First-principles data

Within r2SCAN meta-GGA, an O atom (bonded to 1 In, 1 Ga and 2 Zn; 2.95 Å from the defect) at interstitial H (charge -1; as H on metal; nearest metals Ga at 1.7 Å, Zn at 1.8 Å, Ga at 3.1 Å, In at 3.4 Å and In at 3.5 Å) in amorphous InGaZnO4 with a low mass density of 4.75 g cm⁻³ (remark: such values missed their lab check; a learned potential made the glass; usually not the lowest form at this charge) is found to have a ¹⁷O quadrupolar coupling constant C_Q of 2.64 MHz and a η (EFG) of 0.66.